First-principles data

crystal & symmetry & system & functional & remark & DFT-RPBE N2 dissociation barrier starting from the gas-phase molecule [eV] & transition-state energy ETS for dissociative adsorption of N2 with the RPBE functional [eV] & RPBE energy of N2 fragments coadsorbed on neighboring sites [eV] \\
\hline
LaNiInH2 & Amm2 & (010) surface & RPBE & on (010), nearest to In and Ni & 0.94 & 0.94 & -0.61 \\